ZnFe3Na4As4 (space group Pmm2, #25), Pb_As defect (next to 3 Fe and 1 Zn), 25% Pb doping
functional: DFT (PBEsol)
D(E) averaged from about 0.4 eV below to about 0.4 eV above EF: 0.622 states/eV per atom
spin polarisation of the electronic states near the Fermi level: -31.30 %
total spin magnetic moment of the cell: 8.262 μ_B
maximum spin magnetic moment on a single atom: 2.726 μ_B

V2S2SeTe (space group P3m1, #156), Sc_V defect (next to 3 Se and 3 Te), 25% Sc doping
functional: DFT (PBE)
D(E) averaged from about 0.4 eV below to about 0.4 eV above EF: 0.542 states/eV per atom
spin polarisation of the electronic states near the Fermi level: -23.65 %
total spin magnetic moment of the cell: 2.4 μ_B
maximum spin magnetic moment on a single atom: 0.860 μ_B

TaZrC2 (space group R-3m, #166), neutral Zr_Ta defect, simulation box of 28 atoms
functional: DFT (r2SCAN)
D(E) averaged from about 0.4 eV below to about 0.4 eV above EF: 0.255 states/eV per atom

Au4Y3 (space group R-3, #148), neutral Va_Y defect, simulation box of 28 atoms
functional: DFT (PBEsol)
D(E) averaged from about 0.4 eV below to about 0.4 eV above EF: 0.678 states/eV per atom